Simulation summary

## LaLuV$_2$O$_8$ (space group I$\bar{4}$m2, no. 119), -2.4% biaxial strain in the (100) plane
r²SCAN+rVV10 results
calculated bandgap energy: 3.27 eV

## RbLuTe$_2$ (space group P6$_3$/mmc, no. 194)
r2SCAN meta-GGA results
V/N: 36.3 Å^3/atom